{"compound": "Sc2Rh5CuB2", "space_group": "P4/mbm, no. 127", "system": "Li replacing Cu (Li_Cu), 1 out of 4", "method": "HSE", "N(E) within ~0.4 eV of EF [states/eV per atom]": 0.329}
{"compound": "TlPtAsO6", "space_group": "P312, no. 149", "system": "(11-20) surface plane, 7.6 Å thin film", "method": "GGA-PBEsol", "surface energy γ [J/m^2]": 1.37}
{"compound": "CuAgB2C8N8", "space_group": "F-43m", "method": "SevenNet-l3i5 (machine-learned potential)", "remark": "doubtful: the cell and its end members may not have kept one structure", "mixing energy relative to CuBC4N4 and AgBC4N4 in the P-43m structure [meV/atom]": 22.83}
{"compound": "Rb2TeO2F4", "space_group": "C2/m", "system": "(110) surface, 15.6 Å film", "method": "HSE", "calculated Eg [eV]": 5.21}
{"compound": "B1 InN", "system": "Ga replacing In (Ga_In), 1 out of 16", "experiment": "undoped InN (wurtzite, P63mc): band gap = 0.69 eV (0 K)", "method": "DD-r2SCANH", "calculated largest gap near EF [eV]": 1.045, "calculated HOMO-LUMO energy gap ΔEHL [eV]": 1.045}
{"compound": "VIrRh2", "space_group": "P4/mmm, no. 123", "system": "neutral vacancy on the vanadium sublattice (v_V), 32-site supercell", "method": "HSE", "N(E) within ~0.4 eV of EF [states/eV per atom]": 0.514}
{"compound": "PbBrI", "space_group": "P-62m, no. 189", "method": "r²SCAN", "formation energy per atom [eV/atom]": -1.01}
{"compound": "Pt2Cu", "space_group": "P63/mmc, no. 194", "system": "(0001) surface plane, 13.2 Å thin film", "method": "HSE", "remark": "doubtful: it includes the strain energy of another functional's geometry", "surface energy γ [J/m^2]": 1.06}
{"compound": "Sc4RhPd2Au", "space_group": "R-3m, no. 166", "method": "r²SCAN", "formation energy per atom [eV/atom]": -0.95}
{"compound": "ScPdP", "space_group": "P-62m, no. 189", "method": "r²SCAN", "formation energy per atom [eV/atom]": -1.33}
{"compound": "Au3Sn2Ge2", "space_group": "C2/m, no. 12", "system": "(001) surface plane, 6.2 Å thin film", "method": "GGA-PBEsol", "N(E) within ~0.2 eV of EF [states/eV per atom]": 0.468}
{"compound": "CsCl-type PdCu", "method": "WC+SOC", "remark": "doubtful: the average over energy may be far from the value at the Fermi level itself, and can even change the other way", "N(E) within ~0.4 eV of EF [states/eV per atom]": 1.150}
{"compound": "SnC2O4", "space_group": "C2/c, no. 15", "system": "Pb replacing Sn (Pb_Sn), 1 out of 6", "method": "DSH", "calculated largest gap near EF [eV]": 5.217, "calculated HOMO-LUMO energy gap ΔEHL [eV]": 5.217}
{"compound": "MgZn5SeTe5", "space_group": "P1", "system": "Bi substituting for Zn (site 1 of 5), 1 in 10", "method": "PBEsol+D3", "remark": "doubtful: it includes the strain energy of another functional's geometry", "substitution energy E_sub [eV]": 1.95}
{"compound": "TiAuTl", "space_group": "F-43m, no. 216", "method": "PET-OMat-S+D3(BJ) (machine-learned potential)", "average volume per atom [Å^3/atom]": 21.1}
{"compound": "Ba2Cu3BiO6", "space_group": "P4/mmm, no. 123", "system": "(101) surface plane, 7.3 Å thin film", "method": "GGA-PBEsol", "workfunction [eV]": 3.34}
{"compound": "In2HfSe3", "space_group": "P21/m, no. 11", "system": "neutral native Hf interstitial (Hf_i), 48-site supercell", "method": "rVV10", "maximum host-atom displacement [Å]": 1.280}
{"compound": "MgCu5", "space_group": "F-43m, no. 216", "system": "neutral vacancy on the Cu sublattice (V_Cu) (6-fold site), 48-site supercell", "method": "r²SCAN", "N(E) within ~0.4 eV of EF [states/eV per atom]": 0.341}
{"compound": "AgCu7", "space_group": "P4/mmm", "method": "PET-OMat-S (machine-learned potential)", "average volume per atom [Å^3/atom]": 12.6}
{"compound": "Rb2NiBr5", "space_group": "I4mm, no. 107", "method": "GGA-PBEsol", "largest atomic spin magnetic moment [μB]": 0.650}
{"compound": "Ti3Se4", "space_group": "P63/m, no. 176", "system": "Cl replacing Se (Cl_Se) (4-fold site), 1 out of 16", "method": "GGA-PBEsol", "N(E) within ~0.4 eV of EF [states/eV per atom]": 0.581}
{"compound": "Pd6Au5Al", "space_group": "Immm, no. 71", "system": "(001) surface plane, 12.4 Å thin film", "method": "MACE-MPA-0 (machine-learned potential)", "surface energy γ [J/m^2]": 1.07}
{"compound": "Sn5GeSi6N16", "space_group": "P1, no. 1", "method": "HSE", "calculated Eg [eV]": 3.19}
{"compound": "Mg2CdZnTe4", "space_group": "Pmm2, no. 25", "system": "neutral vacancy on the Te sublattice (V_Te) (next to 2 Cd and 2 Mg), 32-atom supercell, elemental reference states", "method": "HSE", "ΔEf [eV]": 3.08}
{"compound": "Ag2CuAlTe4", "space_group": "C2, no. 5", "method": "DFT-LDA", "N(E) within ~0.4 eV of EF [states/eV per atom]": 0.565}
{"compound": "Li4Ca3Si2N6", "space_group": "C2/m, no. 12", "system": "neutral vacancy on the Li sublattice (V_Li), 30-site supercell", "method": "GAM", "remark": "doubtful: the moment doesn't fit the electron count, so bands are partly filled on this k-mesh", "net spin magnetic moment per cell [μB]": 0.525, "largest atomic spin magnetic moment [μB]": 0.058}
{"compound": "Pt2SSe2Te", "space_group": "P21", "system": "sheet, 2 layers", "method": "rev-vdW-DF2", "electron effective mass [mₑ]": 0.63}
{"compound": "Bi2InSe4I", "space_group": "C2/m, no. 12", "system": "neutral native Bi interstitial (Bi_i), 24-site supercell", "method": "r²SCAN", "calculated largest gap near EF [eV]": 0.775, "calculated HOMO-LUMO energy gap ΔEHL [eV]": 0.000}
{"compound": "OsTe2", "system": "(010) film, about 13 Å thick, with Se for the outermost Te", "method": "MVS", "electron affinity χ [eV]": 4.58}
{"compound": "Ca2Pd3Sb", "space_group": "P63/mmc", "system": "(10-10) surface, 9.7 Å film", "method": "r²SCAN", "surface energy γ [J/m^2]": 1.04}
{"compound": "Sc3Zr3FeBi2", "space_group": "P-62m, no. 189", "method": "PET-OMat-S (machine-learned potential)", "C44 [GPa]": 50.16, "Poisson's ratio νH in the Hill approximation": 0.289}
{"compound": "La2CuNiRu2Ge4", "space_group": "C222, no. 21", "method": "AM05", "calculated Eg [eV]": 0.00}